{"formula": "Ti4Cd3ZnB7", "sg": "P-3m1", "xc": "r²SCAN", "density [g/cm³]": 6.23, "energy above competing phases [meV/atom]": 30, "cohesive energy [eV/atom]": 5.23, "states at Fermi level [per eV per atom]": 0.22}
{"formula": "UPt4Au", "sg": "F-43m", "case": "(111) surface", "xc": "RPBE", "adsorption energy of C by RPBE [eV]": 2.50, "adsorption energy of CH3 by RPBE [eV]": 0.42, "adsorption energy of C less that of CH3 by RPBE [eV]": 2.08}
{"formula": "Ba₃O(TeO₃)₂", "sg": "P1̄", "xc": "r²SCAN", "density [g/cm³]": 5.10, "energy above competing phases [meV/atom]": 76, "cohesive energy [eV/atom]": 4.73}
{"formula": "Ti₂ON₂", "sg": "P1", "xc": "r²SCAN", "shear modulus [GPa]": 115, "Young's modulus [GPa]": 295}
{"formula": "ilmenite-type ZnGeO3", "sg": "R-3", "xc": "r²SCAN", "volume [Å³ per atom]": 10}
{"formula": "Li₂Ni₂(SO₄)₃", "sg": "Cc", "xc": "r2SCAN+U", "density [g/cm³]": 3.27}
{"formula": "BaFe₃Ga₃", "sg": "P2₁/m", "xc": "PBEsol", "shear modulus [GPa]": 38, "Young's modulus [GPa]": 97}
{"formula": "Pd₈CuSb₂", "sg": "Immm", "xc": "r²SCAN", "theoretical band gap [eV]": 0.0}